compound, case, method, solute local moment [μ_B], ΔM_tot (defective minus pristine cell) [μ_B]
bcc elemental iron, Ni(Fe) defect, RPBE, 1.0, 1.6